DFT results

rev-vdW-DF2//r2SCAN+rVV10 gives the reaction B-O-H* + SiCl4 → B-O-SiCl3* + HCl (next cycle's ligand exchange; following O-H* + BCl3 → O-BCl2* + HCl and then O-BCl2* + H2O → O-BCl(OH)* + HCl and then O-BCl(OH)* + H2O → O-B(OH)2* + HCl; the grafted B is bonded to one O of the surface) on OH-terminated α-cristobalite SiO₂(101) with 4.9 OH nm⁻² as single silanols (1.63 nm² supercell) (remark: r2SCAN+rVV10 missed its lab check on barriers) an energy barrier relative to the adsorbed reactants of 1.05 eV, an energy of the transition state with respect to the infinitely separated reactants of 0.64 eV, a reverse barrier from the adsorbed products of 1.11 eV and an overall kinetic barrier (largest E_later − E_earlier over all pairs of states, counting desorption) of 1.05 eV.
PBE0-D3(BJ) on r2SCAN+rVV10 geometries gives the reaction Ge-Ge + H2O → Ge-OH + H-Ge of one molecule with one Ge-Ge bond in a-GeSe (mean from a sample of 3 typical bonds) (remark: barely checked against measurements; a learned potential made the glass; probably about 0.2 eV too low, to judge by coupled cluster on molecules; many such bonds gave no path; at some sites the attacked bond doesn't fully break; at some sites it includes the molecule's move from another atom, where it may react more easily) an energy barrier relative to the most stable pre-reaction complex at the bond of 2.18 eV.
rev-vdW-DF2//r2SCAN+rVV10 predicts that the etch step (*Ge)2(*GeH)Ge(SH) + HF(g) + H2O(g) → (*Ge)2(*GeH)GeF + H2O(g) + H2S(g) (HF replacing SH, with H2O as the proton's relay) on Ge(100)-(2×1) with mixed SH/H termination, one SH and one H on every dimer, all SH on a common side of the row (the site Ge atom begins bonded to S at 2.26 Å and to Ge at 2.45, 2.46, 2.50 Å, 1.28 nm² lateral cell) (remark: r2SCAN+rVV10 missed its lab check on barriers) has an activation barrier relative to the adsorbed state of 1.01 eV, an E_TS relative to the separated reactants of -0.02 eV, a reverse barrier from the adsorbed products of 0.06 eV and an overall barrier height with desorption, max(E_j − E_i) for state j after state i of 1.25 eV.
HSE06-D3(BJ)//r2SCAN+rVV10 with a ωB97M-V cluster correction predicts that the etch step (*Ge)(*Si)Ge(OH)2 + H2O(g) → (*Ge)Ge(OH)3 + *SiH (H2O breaking the Ge-Si back bond; once the site has reacted with 1 H2O) on Si₀.₅Ge₀.₅(100)-2×1 with one H saturating the dangling bond of each dimer atom (reactive Ge, pre-reaction bond lengths O 1.79, O 1.80, Si 2.40, Ge 2.44 Å, 2.40 Å bond broken, 1.22 nm² supercell) (remark: r2SCAN+rVV10 missed its lab check on barriers; one random arrangement of the alloy) has an activation barrier relative to the adsorbed reactants of 1.77 eV, an E_TS (relative to separated reactants) of 1.32 eV and a backward activation energy E_a,b of 1.35 eV.